| compound | space group | theory | mean Bader basin volume (N) [Å³] | mean Bader basin volume (H) [Å³] | mean Bader basin volume (Cu) [Å³] | mean Bader basin volume (C) [Å³] | mean Bader basin volume (P) [Å³] | mean Bader basin volume (I) [Å³] |
|---|---|---|---|---|---|---|---|---|
| C17H14Cu2I2NP | P-1 | r2SCAN+rVV10 | 12.9 | 6.7 | 14.3 | 11.5 | 11.0 | 46.7 |